1. vacuum-separated HfO2 (101) slab containing 5 cation planes and constructed from the tetragonal structure (space group P42/nmc), 1 adsorbed H2O per face per 45 Å² surface unit cell, indices based on a 3.6 × 3.6 × 5.2 Å unit cell: LDA on r2SCAN+rVV10 geometries (remark: the same calculation in r2SCAN+rVV10 missed its lab check) surface energy (mean of both faces, relative to the crystal and free H2O at 0 K) 0.72 J/m², energy change from the bare film (per H2O taken up, negative if favorable) -2.101 eV